[phonons alone in PBEsol, at 300 K] LaRu2As2 (I4/mmm, tetragonal): electron mean free path λ (300 K) = 3.2 nm
[phonons alone in PBEsol, at 300 K] BaRuIrAs2 (I-4m2, tetragonal): electron mean free path λ (300 K) = 4.5 nm
[phonons alone in PBEsol, at 300 K] NaCa2Cu3Sb3 (P-6m2, hexagonal): electron mean free path λ (300 K) = 13.2 nm
[phonons alone in PBEsol, at 300 K] CeOs2 (Fd-3m): electron mean free path λ (300 K) = 3.5 nm
[phonons alone in r2SCAN, at 300 K] fluorite-type ScH2: electron mean free path λ (300 K) = 8.7 nm
[phonons alone in r2SCAN, at 300 K] VTc (Pm-3m, cubic): electron mean free path λ (300 K) = 24.7 nm
[phonons alone in PBEsol, at 300 K] LuGaC (Cmcm, orthorhombic): electron mean free path λ (300 K) = 21.2 nm
[phonons alone in PBEsol, at 300 K] Zr2CO (R-3m): electron mean free path λ (300 K) = 8.0 nm
[phonons alone in PBEsol, at 300 K] YbNi2P2 (I4/mmm, tetragonal): electron mean free path λ (300 K) = 12.5 nm
[phonons alone in r2SCAN, at 300 K] Lu2PbC (P63/mmc): electron mean free path λ (300 K) = 5.9 nm
[phonons alone in PBEsol, at 300 K] Ta2BSe2 (P-3m1, trigonal): electron mean free path λ (300 K) = 3.5 nm
[phonons alone in PBEsol, at 300 K] CaNiCuP2 (I-4m2, tetragonal): electron mean free path λ (300 K) = 15.0 nm
[phonons alone in PBEsol, at 300 K] rock-salt TaC (Fm-3m, cubic): electron mean free path λ (300 K) = 4.8 nm
[phonons alone in PBEsol, at 300 K] Ni3InPbS2 (R-3m, rhombohedral): electron mean free path λ (300 K) = 3.1 nm
[phonons alone in PBEsol, at 300 K] Rb2Au2Cd (Immm, orthorhombic): electron mean free path λ (300 K) = 12.6 nm
[phonons alone in PBEsol, at 300 K] CaMgN (R-3m, rhombohedral): electron mean free path λ (300 K) = 15.0 nm
[phonons alone in PBEsol, at 300 K] Ni2CuBe2Si (P-3m1, trigonal): electron mean free path λ (300 K) = 10.5 nm
[phonons alone in PBEsol, at 300 K] NiCuAl2Si2 (P-4m2): electron mean free path λ (300 K) = 27.7 nm
[phonons alone in PBEsol, at 300 K] Co2NiSi6 (P-3m1, trigonal): electron mean free path λ (300 K) = 15.9 nm
[phonons alone in PBEsol, at 300 K] ThHS (P4/nmm, tetragonal): electron mean free path λ (300 K) = 4.6 nm
[phonons alone in PBEsol, at 300 K] Sc2InTi2N3 (P3m1): electron mean free path λ (300 K) = 3.7 nm
[phonons alone in PBEsol, at 300 K] epsilon-NbN: electron mean free path λ (300 K) = 17.9 nm
[phonons alone in PBEsol, at 300 K] ScZr3N4 (Pm-3m, cubic): electron mean free path λ (300 K) = 8.0 nm
[phonons alone in PBEsol, at 300 K] Pt2ZnAl2Si (P-4m2, tetragonal): electron mean free path λ (300 K) = 8.2 nm